{"formula": "Al₂NiCuAg₄Te₈", "sg": "C2", "xc": "r2SCAN", "remark": "doubtful: it includes the strain energy of another functional's geometry", "mixing energy relative to Ag₂CuAlTe₄ and Ag₂NiAlTe₄ in the I4̄ structure [meV per atom]": -1.676}
{"formula": "W₃Hf₃C₄Si₂", "sg": "P3m1", "case": "neutral Hf vacancy (site 3 of 3), supercell size: 48 atoms", "xc": "r2SCAN", "mean radial displacement of the defect's first coordination shell (positive outward) [Å]": 0.064}
{"formula": "HfTi3Au4", "sg": "Fmm2", "xc": "PBEsol", "incompressibility [GPa]": 145}
{"formula": "SnSr₃Ge₂F₁₈", "sg": "R32", "xc": "r2SCAN", "mixing energy relative to SrSnF₆ and SrGeF₆ in the P312 structure [meV per atom]": -9.277}
{"formula": "AgLuCs₂F₆", "sg": "Fm3̄m", "case": "(1 1 0) surface, 6.4 Å thick", "xc": "WC", "electron affinity χ [eV]": 3.0}
{"formula": "NiTa", "sg": "P4/nmm", "xc": "HSE06", "near-Fermi-level density of states (DOS, window half-width ≈ 0.2 eV) [states/eV per atom]": 0.412, "average Fermi velocity [10⁵ m/s]": 5.719}
{"formula": "SnTi₂N", "sg": "R3m", "case": "(112̄0) surface, 4.6 Å thick", "xc": "LDA", "near-Fermi-level density of states (DOS, window half-width ≈ 0.2 eV) [states/eV per atom]": 0.702}
{"formula": "Cu₇Au₅", "sg": "C2/m", "case": "neutral Cu vacancy (site 4 of 4), supercell size: 36 atoms", "xc": "r2SCAN+rVV10", "near-Fermi-level density of states (DOS, window half-width ≈ 0.4 eV) [states/eV per atom]": 0.285}
{"formula": "HfBe₂", "sg": "P6/mmm", "case": "(112̄0) surface, 15.1 Å thick", "xc": "HSE06", "remark": "doubtful: it includes the strain energy of another functional's geometry", "γ_surf [J/m2]": 2.8}
{"formula": "FeLaSi₂", "sg": "Cmcm", "case": "(0 0 1) surface, 4.0 Å thick", "xc": "PBEsol", "magnetic moment per atom [μB/atom]": 0.4}
{"formula": "ZnHgBe₂Se₄", "sg": "Cm", "case": "(0 1 0) surface, 3.9 Å thick", "xc": "r2SCAN", "ionization potential (IP) [eV]": 6.3}
{"formula": "B1 UAs", "case": "(0 0 1) surface, 11.4 Å thick", "xc": "r2SCAN+SOC", "remark": "doubtful: it includes the strain energy of another functional's geometry", "γ_surf [J/m2]": 0.8}
{"formula": "GaPSSe₃", "sg": "P1", "case": "neutral S on the Se site (site 1 of 3), supercell size: 36 atoms", "xc": "HSE06", "theoretical widest band gap in the vicinity of the Fermi level [eV]": 2.736, "theoretical E_LUMO − E_HOMO [eV]": 2.736}
{"formula": "Mg₃CaSr₂", "case": "slab cut parallel to the (110) plane, ~9 Å thick, indexed on the ordered crystal's axes, outermost Ca replaced by Y", "xc": "EV93", "near-Fermi-level density of states (DOS, window half-width ≈ 0.2 eV) [states/eV per atom]": 1.221}
{"formula": "Co₈V₅", "sg": "R3̄m", "xc": "PBEsol", "magnetic moment per atom [μB/atom]": 0.2}
{"formula": "Ba5As2", "sg": "C2/c", "case": "(001) surface, 12.9 Å film", "xc": "HSE06", "remark": "doubtful: it includes the strain energy of another functional's geometry", "γ_surf [J/m2]": 0.4}
{"formula": "TiHfSe₄", "case": "2D slab", "xc": "SCAN", "electron affinity χ [eV]": 5.4}
{"formula": "HgCdRbCsSb₂", "sg": "P3m1", "case": "substitutional Zn on the Hg site, 1/4 substitution", "xc": "MACE-MPA-0 (machine-learned potential)", "substitution energy E_sub [eV]": 0.0}
{"formula": "Hf₃N₄", "sg": "C2/m", "case": "substitutional Zr on the Hf site (site 2 of 2), 1/12 substitution", "xc": "HSE06", "theoretical widest band gap in the vicinity of the Fermi level [eV]": 1.877, "theoretical E_LUMO − E_HOMO [eV]": 1.877, "lab value": "undoped Hf3N4 (cubic Th3P4 type, I-43d): band gap = 1.8 eV (nearly direct; spectroscopy combined with theory, soft X-ray spectroscopy)"}
{"formula": "Sn₂Pb₃Se₅", "case": "slab cut parallel to the (010) plane, parent-cubic {100} orientation, with a thickness of about 9 Å", "xc": "HSE12+SOC", "ionization potential (IP) [eV]": 4.5}
{"formula": "AlTi₃C", "sg": "R3̄m", "case": "substitutional Cl on the C site, 1/7 substitution", "xc": "r2SCAN+SOC", "near-Fermi-level density of states (DOS, window half-width ≈ 0.4 eV) [states/eV per atom]": 0.806}
{"formula": "Si₄C", "sg": "R3̄m", "case": "(112̄0) surface, 7.0 Å thick", "xc": "HSE06", "theoretical band gap [eV]": 0.0, "lab value": "Si0.8C0.2 (alloy, amorphous): band gap = 2.0 eV (film, plasma-deposited from SiH4 and C2H4)"}
{"formula": "SnPd", "sg": "P6₃/mmc", "case": "(112̄0) surface, 6.1 Å thick", "xc": "r2SCAN", "work function [eV]": 4.5}
{"formula": "SiCO₄", "sg": "P1", "xc": "r2SCAN", "mean interatomic distance between carbon and its 4 nearest neighbouring atoms [Å]": 1.388}
{"formula": "Sn₆Ni₄Ca", "sg": "I4̄2m", "xc": "r2SCAN-L", "remark": "doubtful: it includes the strain energy of another functional's geometry", "enthalpy of formation [eV per atom]": -0.2}
{"formula": "Zn₄Cd₂S₅Se", "sg": "Cm", "case": "neutral Se on the S site (site 4 of 5), 36-site supercell, all Δμ = 0 relative to the elemental phases", "xc": "HSE06", "formation energy [eV]": 0.1}
{"formula": "Hf2ZrTaS8", "sg": "C2/m", "case": "sheet, 1 layer", "xc": "rVV10", "cleaving energy [J/m2]": 0.4}
{"formula": "Bi₂Sr₄O", "sg": "I4mm", "case": "(1 0 0) surface, 5.0 Å thick", "xc": "HSE06", "electron affinity χ [eV]": 1.7}
{"formula": "Ni₆MoHf", "sg": "P6̄m2", "case": "substitutional Mn on the Ni site (site 1 of 2), 1/18 substitution", "xc": "r2SCAN", "a [Å]": 5.159, "unit-cell parameter c [Å]": 4.198, "average bond length at the dopant site (12 nearest neighbors) [Å]": 2.561, "atomic volume change ΔΩ/Ω0 [%]": 0.070}
{"formula": "Rb2VSe5", "sg": "C2", "xc": "HSE06", "remark": "not the ground state", "magnetic moment per atom [μB/atom]": 0.1}
{"formula": "Sn₂Pd₉V", "sg": "P4/mmm", "case": "substitutional Si on the Sn site, 1/4 substitution", "xc": "AM05", "near-Fermi-level density of states (DOS, window half-width ≈ 0.4 eV) [states/eV per atom]": 0.607, "near-EF spin polarization [%]": 38.76, "largest single-site spin moment (m_max) [μB]": 1.083}
{"formula": "In3Al2P3Sb2", "sg": "Cm", "case": "(010) surface, 8.4 Å film", "xc": "r2SCAN", "γ_surf [J/m2]": 0.6}